DFT (LDA) run on ScCoAl5 [P4/mmm] finished: electronic density of states near the Fermi level (within about 0.4 eV) = 0.333 states/eV per atom
DFT-r2SCAN run on HfNb2Mo [F-43m], tantalum substituting for hafnium, 1 in 8 finished: electronic density of states near the Fermi level (within about 0.4 eV) = 1.309 states/eV per atom